amorphous form of Ga2O3, Ga atom (bonded to 4 O; 3.23 Å from the defect) at an O vacancy holding two H (charge +2; as one H on metal and a hydroxyl; the missing O was bonded to 3 Ga; nearest metals Ga at 1.8 Å, Ga at 1.9 Å, Ga at 2.4 Å, Ga at 3.1 Å and Ga at 3.5 Å) by LAK on r2SCAN geometries (remark: such values missed their lab check; a learned potential made the glass) → ⁷¹Ga quadrupolar coupling constant C_Q 14.4 MHz